Br3OP [No. 160]
functional: r²SCAN+rVV10
D_calc: 3.14 g/cm^3
formation energy ΔE_cp relative to the most competing phases: 43 meV/atom
cohesive energy: 2.98 eV/atom
experiment: Br3OP (phase not stated): density 3.342 g/cm³ (194 K)

GaMgRhTi [No. 216]
functional: r²SCAN+rVV10
magnetic moment: 0.00 Bohr magnetons per atom